First-principles data

Within HSE, the complex formed by a Si-for-Hf substitution and a Mg-for-Hf substitution in polar orthorhombic hafnium oxide (space group Pca2_1) (charge -1, spin 1/2, about C1 symmetry, nucleus: Hf with 7 O at 2.03 to 2.44 Å, 2.44 Å from the atom with the most spin) (remark: this charge is never the stable one; the electron may be partly the host's own) is found to have a net spin on the atom (in its Voronoi cell) of -0.004 electrons and a net d spin on the atom (in its PAW sphere) of -0.003 electrons.

The complex formed by S at a substitutional site and In at a substitutional site in diamond cubic silicon (charge 0, spin 1/2, about C3v symmetry, nucleus: Si with 4 Si at 2.35 to 2.36 Å, 5.86 Å from the atom with the most spin, mean of 3 alike) was studied in HSE (remark: probably depends on the cell's size), where its net spin on the atom (in its Voronoi cell) equals 0.004 electrons, its net s spin on the atom (in its PAW sphere) equals 0.002 electrons and its net p spin on the atom (in its PAW sphere) equals 0.001 electrons.

An Y-for-Zr substitution in monoclinic zirconia (charge +1, spin 1, about C1 symmetry, nucleus: Zr with 7 O at 2.09 to 2.17 Å, 2.17 Å from the atom with the most spin) was studied in HSE (remark: a lower, rearranged state exists), where its net spin on the atom (in its Voronoi cell) equals -0.035 electrons, its net s spin on the atom (in its PAW sphere) equals -0.005 electrons, its net p spin on the atom (in its PAW sphere) equals -0.002 electrons and its net d spin on the atom (in its PAW sphere) equals -0.026 electrons.

A Mn-for-Si substitution in 3C-silicon carbide (3C polytype, charge 0, spin 3/2, about Cs symmetry, nucleus: Si with 4 C at 1.85 to 1.89 Å, 3.13 Å from the atom with the most spin) was studied in PBEsol on HSE06 geometries, where its net spin on the atom (in its Voronoi cell) equals 0.027 electrons.

Within HSE, Mn on Hf's site in HfZrO4 (space group Pc) (polar orthorhombic phase, Hf and Zr in alternate (001) planes, charge 0, spin 3/2, about C1 symmetry, nucleus: Hf with 7 O at 2.02 to 2.37 Å, 3.43 Å from the atom with the most spin) is found to have a net spin on the atom (in its Voronoi cell) of 0.002 electrons and a net d spin on the atom (in its PAW sphere) of 0.001 electrons.